Calculated properties

formula; space group; case; method; remark; result
Hf4ZrC4 (hafnium zirconium carbide); I4/m; (310) facet; r²SCAN; -; γ_surf 2.01 J m-2
thiospinel Ni2CoS4; Fd-3m; -; r²SCAN; -; "largest local moment 1.89 μ_B; saturation magnetization 0.08 T; absolute spin polarisation at the Fermi level 52 %"
CaNiO3; P6322; -; r²SCAN+U; -; compression modulus 121 GPa
BVO; P21/m; -; r²SCAN; -; "G 27 GPa; E 65 GPa"
Ni4C (nickel carbide); Pmma; -; r²SCAN; -; "crystallographic density Dx 8.12 g/cm3; E_compound − E_competing phases 210 meV per atom; E_coh per atom 5.02 eV per atom; density of states at the Fermi energy 0.77 per eV per atom"
Tm2O2(CN2); P-3m1; (10-11) facet; band alignment in G0W0 (on r²SCAN's bands); 4f levels left out; "G₀W₀ ionization energy (IE) of the lowest-energy facet 7.41 eV; EA (G0W0, most stable surface) 1.31 eV"
CsCu2NbSe2S2; P-4; -; r²SCAN+rVV10; -; enthalpy of formation -0.92 eV per atom
Ca23ZrW7PoO48; P-1; -; r²SCAN; -; V/N 13.0 Å3/atom
TiCdAl2As4; I-4; (213) surface; r²SCAN; -; γ_surf 0.87 J m-2
MoSbAs22Te12Se24; Pm; -; r²SCAN+rVV10; -; compression modulus 27 GPa
NiRe2O6 (nickel rhenium oxide); P42/mnm; -; r²SCAN; -; "largest local moment 1.46 μ_B; saturation magnetization 0.00 T; absolute spin polarisation at the Fermi level 0.00 %; ferromagnetic stabilization energy relative to the lowest competing magnetic order -73 meV per magnetic atom"
W5Si6 (tungsten silicide); I4/mmm; -; r²SCAN; -; "G 185 GPa; E 445 GPa"
GaBH4; F-43m; -; r²SCAN+rVV10; -; compression modulus 21 GPa
Ag2MgGeSe4; I-4; -; HSEsol; -; net magnetization 0.00 Bohr magnetons per atom
HgMo2Te4; P-3m1; -; G0W0 with spin-orbit coupling; -; calculated E_gap 1.20 eV
TiVO4 (titanium vanadium oxide); I41md; start: r²SCAN+U; G0W0@r²SCAN+U; -; "G0W0 band gap starting from r2SCAN+U 1.21 eV; minimum spin-conserving direct band gap (G0W0 on r2SCAN+U) 1.22 eV; CBM exchange splitting (G0W0, r²SCAN+U starting point) 0.53 eV; exchange splitting of the valence band maximum from G₀W₀ on top of r²SCAN+U 1.08 eV"